w-AlN(0001) capacitor (Rh(110) electrodes, shorted, V = 0), 8 cation monolayers numbered in the direction of the polarization, single-domain state, abrupt contacts to face-centred cubic Rh strained onto the film
functional: r²SCAN+rVV10
remark: not checked against measurements
layer-averaged cation Bader charge (cation layer 1): 2.39 e
layer-averaged cation Bader charge (cation layer 2): 2.40 e
layer-averaged cation Bader charge (cation layer 3): 2.40 e
layer-averaged cation Bader charge (cation layer 4): 2.40 e
layer-averaged cation Bader charge (cation layer 5): 2.40 e
layer-averaged cation Bader charge (cation layer 6): 2.40 e

heavily phosphorus-doped Si3Ge (P-4m2, doping concentration 7.5 × 10²⁰ cm⁻³, 6.25% of the Ge sublattice), ordered alloy, periodic dopants in charge state q = 0, undoped lattice parameters from r2SCAN, w/o SOC
functional: LAK on r²SCAN geometries
remark: not checked against measurements; the sampled k-points may miss some valleys
Fermi energy measured from the bottom of the conduction band in the dopant-free host with as many added electrons and a uniform neutralizing background: 0.359 eV